Computed values

BeZnSn2As4 [I-4, no. 82], Zr substitutional on Sn
functional: the study of a defect (r2SCAN, against HSE06's band edges)
defect's formation energy in mid-gap, under the growth that favours it: 1.40 eV
defect's formation energy in mid-gap on its cheapest site, under the growth that favours it: 1.40 eV

Sr9Sn3O2 [P-3m1, no. 164], Cl interstitial defect
functional: the study of a defect (r2SCAN, against HSE06's band edges)
defect's formation energy in mid-gap, under the growth that favours it: 0.34 eV
interstitial's formation energy in mid-gap, from its element: -3.99 eV

BeSnAsP [Cc, no. 9], Sb substitutional on Sn
functional: the study of a defect (r2SCAN, against HSE06's band edges)
defect's formation energy in mid-gap, under the growth that favours it: 1.16 eV

magnesium boron nitride [P4/mmm, no. 123], Cu substitutional on Mg
functional: the study of a defect (r2SCAN, against HSE06's band edges, with one trapped carrier's self-interaction removed)
defect's formation energy in mid-gap, under the growth that favours it: 1.25 eV
defect's formation energy in mid-gap on its cheapest site, under the growth that favours it: 1.25 eV

aluminum monoxycarbide [R-3m, no. 166], Mg interstitial defect
functional: the study of a defect (r2SCAN, against HSE06's band edges)
defect's formation energy in mid-gap, under the growth that favours it: 4.40 eV
interstitial's formation energy in mid-gap, from its element: 3.70 eV

Ca3Ga3NbSi2O14 [P321], interstitial Cu
functional: the study of a defect (r2SCAN, against HSE06's band edges)
defect's formation energy in mid-gap, under the growth that favours it: 1.34 eV
mid-gap cost of interstitial Cu from its element: 1.34 eV

zinc-blende AlP [F-43m], Ni on Al's site
functional: the study of a defect (r2SCAN, against HSE06's band edges)
defect's formation energy in mid-gap, under the growth that favours it: 1.97 eV

Al4GeO8 [C2/m, no. 12], Ni interstitial defect
functional: the study of a defect (r2SCAN, against HSE06's band edges)
defect's formation energy in mid-gap, under the growth that favours it: 1.97 eV
interstitial's formation energy in mid-gap, from its element: 1.90 eV